First-principles data

r²SCAN predicts that cubic TiCuAuIn [F-43m, cubic] has a permittivity at 633 nm (ε1) of 4.5 and a permittivity at 633 nm (ε2) of 13. r²SCAN predicts that orthorhombic Yb2PdGe6 [Cmce, orthorhombic] has a permittivity at 633 nm (ε1) of 7.3 and a permittivity at 633 nm (ε2) of 22.